DFT results

We ran r2SCAN+rVV10 with HSE06 band edges on a film of MgTe(101̄0) (P6₃mc) on Si₂CN₄(100) (Aea2) and found that its band offset VBM(film) − VBM(substrate) is 2.83 eV and its band offset CBM(film) − CBM(substrate) is 0.172 eV.
We ran r2SCAN+rVV10 with HSE06 band edges on a film of Ag₂O(110) (Pn3̄m) on KErS₂(101̄4) (R3̄m) (remark: 4f levels left out) and found that its band offset VBM(film) − VBM(substrate) is 0.0268 eV and its band offset CBM(film) − CBM(substrate) is -2.14 eV.
We ran r2SCAN+rVV10 with HSE06 band edges on a film of Bi₂O₂Te(101) (I4/mmm) on CaSO₄(100) (Cmcm) and found that its band offset VBM(film) − VBM(substrate) is 4.46 eV and its band offset CBM(film) − CBM(substrate) is -3.56 eV.
When R-3m KTbS2(0001) on Fm-3m Mg2Sn(111) is calculated with r2SCAN+rVV10 with HSE06 band edges (remark: 4f levels left out), the band offset VBM(film) − VBM(substrate) is -1.99 eV and the band offset CBM(film) − CBM(substrate) is 1.11 eV.
When a film of RbN₃(101) (I4/mcm) on ZrSiO₄(110) (I4₁/amd) is calculated with r2SCAN+rVV10 with HSE06 band edges, the band offset VBM(film) − VBM(substrate) is 1.35 eV and the band offset CBM(film) − CBM(substrate) is 0.422 eV.
When a film of Ge(111) (Fd3̄m) on CaCrO₄(100) (I4₁/amd) is calculated with r2SCAN+rVV10 with HSE06 band edges, the band offset VBM(film) − VBM(substrate) is 3.23 eV and the band offset CBM(film) − CBM(substrate) is 0.340 eV.
We ran r2SCAN+rVV10 with HSE06 band edges on a film of LaLuO₃(100) (Pnma) on NaErS₂(101̄4) (R3̄m) (remark: 4f levels left out) and found that its band offset VBM(film) − VBM(substrate) is -1.37 eV and its band offset CBM(film) − CBM(substrate) is 2.04 eV.
When a film of SrSnO₃(001) (Pnma) on CuAlS₂(101) (I4̄2d) is calculated with r2SCAN+rVV10 with HSE06 band edges, the band offset VBM(film) − VBM(substrate) is -2.78 eV and the band offset CBM(film) − CBM(substrate) is -2.34 eV.
We ran r2SCAN+rVV10 with HSE06 band edges on a film of Al₅C₃N(0001) (P6₃/mmc) on Ge₂ON₂(100) (Cmc2₁) and found that its band offset VBM(film) − VBM(substrate) is 1.81 eV and its band offset CBM(film) − CBM(substrate) is -0.347 eV.
When a film of SrMg₂As₂(101̄1) (P3̄m1) on Cu₂CdSiSe₄(010) (Pmn2₁) is calculated with r2SCAN+rVV10 with HSE06 band edges, the band offset VBM(film) − VBM(substrate) is 0.897 eV and the band offset CBM(film) − CBM(substrate) is 1.18 eV.
We ran r2SCAN+rVV10 with HSE06 band edges on a film of Xe(100) (Fm3̄m) on InGaP₂(100) (P4̄m2) [zincblende (110)] and found that its band offset VBM(film) − VBM(substrate) is -2.88 eV and its band offset CBM(film) − CBM(substrate) is 2.31 eV.
We ran r2SCAN+rVV10 with HSE06 band edges on a film of SrMg₂Sb₂(0001) (P3̄m1) on SiC₂N₄(111) (Pn3̄m) and found that its band offset VBM(film) − VBM(substrate) is 3.12 eV and its band offset CBM(film) − CBM(substrate) is -1.15 eV.